{"compound": "tantalum hafnium aluminum boride (TaHf₂AlB₈)", "space_group": "P6/mmm", "method": "PET-OMAD-S (machine-learned potential)", "elastic stiffness constant C44 [GPa]": 51.00, "Poisson's ratio from the Hill-averaged bulk and shear moduli": 0.274, "polycrystalline longitudinal sound velocity [km/s]": 6.315, "polycrystalline transverse sound velocity [km/s]": 3.526, "θD from elastic constants [K]": 557.2}
{"compound": "ScPt₂Pb intermetallic", "space_group": "Fm3̄m", "method": "HSE06", "elastic stiffness constant C44 [GPa]": 44.11, "Poisson's ratio from the Hill-averaged bulk and shear moduli": 0.448}
{"compound": "In2Ga3AlN6", "space_group": "P3m1", "method": "GFN1-xTB (tight binding)", "elastic stiffness constant C44 [GPa]": 32.73, "Poisson's ratio from the Hill-averaged bulk and shear moduli": 0.304, "estimated Vickers hardness (empirical correlation) [GPa]": 6.143, "polycrystalline longitudinal sound velocity [km/s]": 5.188, "polycrystalline transverse sound velocity [km/s]": 2.752, "θD from elastic constants [K]": 378.4}
{"compound": "niobium aluminum carbide (NbAlC)", "space_group": "P4/nmm", "method": "PET-MAD-S 1.6 (machine-learned potential)", "remark": "doubtful: the cell is unstable against strain in DFT", "elastic stiffness constant C44 [GPa]": 79.70, "Poisson's ratio from the Hill-averaged bulk and shear moduli": 0.298, "polycrystalline longitudinal sound velocity [km/s]": 7.352, "polycrystalline transverse sound velocity [km/s]": 3.946, "θD from elastic constants [K]": 561.0}
{"compound": "Sr2ScO3Cl", "space_group": "P4/nmm", "method": "SevenNet-l3i5+D3(BJ) (machine-learned potential)", "elastic stiffness constant C44 [GPa]": 35.68, "Poisson's ratio from the Hill-averaged bulk and shear moduli": 0.275, "polycrystalline longitudinal sound velocity [km/s]": 5.633, "polycrystalline transverse sound velocity [km/s]": 3.139, "θD from elastic constants [K]": 406.6}
{"compound": "GaAlAsN", "space_group": "P3m1", "method": "PET-OMAD-S (machine-learned potential)", "elastic stiffness constant C44 [GPa]": 31.64, "Poisson's ratio from the Hill-averaged bulk and shear moduli": 0.379, "estimated Vickers hardness (empirical correlation) [GPa]": 3.714, "polycrystalline longitudinal sound velocity [km/s]": 5.194, "polycrystalline transverse sound velocity [km/s]": 2.296, "θD from elastic constants [K]": 302.9}
{"compound": "Cd5SnS5Te", "space_group": "P3m1", "method": "MACE-MPA-0 (machine-learned potential)", "elastic stiffness constant C44 [GPa]": 3.28, "Poisson's ratio from the Hill-averaged bulk and shear moduli": 0.435, "polycrystalline longitudinal sound velocity [km/s]": 3.572, "polycrystalline transverse sound velocity [km/s]": 1.212, "θD from elastic constants [K]": 144.9}
{"compound": "Mo₂Ti₃Mn intermetallic", "space_group": "R3̄m", "method": "SevenNet-l3i5 (machine-learned potential)", "elastic stiffness constant C44 [GPa]": 30.80, "Poisson's ratio from the Hill-averaged bulk and shear moduli": 0.405, "polycrystalline longitudinal sound velocity [km/s]": 5.189, "polycrystalline transverse sound velocity [km/s]": 2.075, "θD from elastic constants [K]": 281.2}
{"compound": "SrRuRhP2", "space_group": "I-4m2", "method": "SevenNet-l3i5 (machine-learned potential)", "elastic stiffness constant C44 [GPa]": 12.18, "Poisson's ratio from the Hill-averaged bulk and shear moduli": 0.357, "polycrystalline longitudinal sound velocity [km/s]": 4.354, "polycrystalline transverse sound velocity [km/s]": 2.051, "θD from elastic constants [K]": 258.9}
{"compound": "SrAg2O2", "space_group": "P-3m1", "method": "HSE06", "elastic stiffness constant C44 [GPa]": 40.97, "Poisson's ratio from the Hill-averaged bulk and shear moduli": 0.328, "polycrystalline longitudinal sound velocity [km/s]": 4.291, "polycrystalline transverse sound velocity [km/s]": 2.170, "θD from elastic constants [K]": 287.4}
{"compound": "SnGeSi₈", "space_group": "R3m", "method": "PBEsol", "elastic stiffness constant C44 [GPa]": 45.70, "Poisson's ratio from the Hill-averaged bulk and shear moduli": 0.253, "estimated Vickers hardness (empirical correlation) [GPa]": 7.310, "polycrystalline longitudinal sound velocity [km/s]": 6.757, "polycrystalline transverse sound velocity [km/s]": 3.885, "θD from elastic constants [K]": 461.7}
{"compound": "W₂CuCS₂", "space_group": "P3m1", "method": "PET-OMAD-S (machine-learned potential)", "remark": "doubtful: the cell is unstable against strain in DFT", "elastic stiffness constant C44 [GPa]": 58.53, "Poisson's ratio from the Hill-averaged bulk and shear moduli": 0.410}